First-principles data

At the r2SCAN+rVV10 level, the band of the Ge-H stretch of GeH bonded to three Si (one mode per cell) at the reacting site after the step SnH4(g) → SnH3* + H* (at neighbouring atoms of two dimers in one row (bare Ge and bare Ge)) on clean Si(001)-2×1 (2.4 nm² cell) (remark: not checked against measurements; the product may have lower forms) shows an infrared intensity (per cell, field normal to the surface) of 18 km/mol.

According to DFT-PBEsol, the band of the O-H stretch of hydrogen-bonded OH bonded to Si (one mode per cell) at the reacting site after the step O-H* + SiMe3Cl → O-SiMe2Cl* + CH4 on SiO2 (amorphous, surface OH: 4.1 nm⁻²) (slab model with a cell area of 1.5 nm²) (remark: not checked against measurements; one small patch, and a learned potential made the glass; the product may have lower forms; rough, from few k-points) has an infrared intensity (per cell, summed over both in-plane directions) of 1600 km/mol.

At the DFT-PBEsol level, the band of the bend of NH bonded to two Si (mixed with the antisymmetric Si-N stretch of NH bonded to two Si; 5 modes per cell) at the reacting site after the step N-H* + HfCl4 → N-HfCl3* + HCl on (10-10) face of beta-Si3N4 carrying 4.5 NH2 sites and 4.5 NH sites per nm² (slab model with a cell area of 1.3 nm²) (remark: not checked against measurements; the product may have lower forms) shows an infrared intensity (per cell, field normal to the surface) of 7.7 km/mol.

At the r2SCAN+rVV10 level, the band of the bend of OH bonded to Ga and In (the higher in wavenumber of 2 such; one mode per cell) at the reacting site before the step O-H* + HfCl4 → O-HfCl3* + HCl on InGaZnO4 (amorphous, surface OH: 6.9 nm⁻²) (slab model with a cell area of 1.2 nm²) (remark: not checked against measurements; one small patch, and a learned potential made the glass) shows an infrared intensity (per cell, field normal to the surface) of 8.0 km/mol.

According to rev-vdW-DF2, the band of the in-plane vibration of H bonded to three Mo (the highest in wavenumber of 3 such; one mode per cell) at the reacting site before the step SiH2* → SiH* + H* (earlier: SiH4 dissociates at its bond to H, then the fragment gives H to the face) on Mo(110) with no preadsorbed species (slab model with a cell area of 1.1 nm²) (remark: not checked against measurements) has an infrared intensity (per cell, field normal to the surface) of 0.2 km/mol.

According to rev-vdW-DF2, the band of the antisymmetric C-H stretch of CH3 bonded to Al and Ru (one mode per cell) at the reacting site after the step AlMe3 → AlMe2* + Me* on Ru(0001)-(2×2)-O (hcp hollow, 1/4 ML) (slab model with a cell area of 1.0 nm²) (remark: not checked against measurements; the product may have lower forms) has an infrared intensity (per cell, field normal to the surface) of 0.0 km/mol.

At the DFT-PBEsol level, the band of the Mo-O stretch of O bonded to two Hf and Mo (mixed with the symmetric Hf-O stretch of O bonded to two Hf and Mo; one mode per cell) at the reacting site before the step O-MoF5* + H2O → O-MoF4(OH)* + HF (earlier: MoF6 binds at O-H and loses F as HF) on hydroxyl-terminated monoclinic HfO2(-111) with 2.3 terminal and 2.3 bridged OH per nm² (slab model with a cell area of 1.3 nm²) (remark: not checked against measurements; other bonds also changed, which the equation doesn't show; rough, from few k-points) shows an infrared intensity (per cell, summed over both in-plane directions) of 55 km/mol.

According to rev-vdW-DF2, the band of the symmetric Si-C stretch of CH3 bonded to Si (one mode per cell) at the reacting site before the step O-H* + O-SiMe2(NMe2)* → (O)2SiMe2* + HNMe2 (earlier: SiMe2(NMe2)2 binds at O-H and loses NMe2 as HNMe2) on hydroxylated α-Al2O3(0001) slab bearing 15.3 bridging OH per square nanometer of surface (slab model with a cell area of 1.4 nm²) (remark: not checked against measurements) has an infrared intensity (per cell, field normal to the surface) of 0.0 km/mol.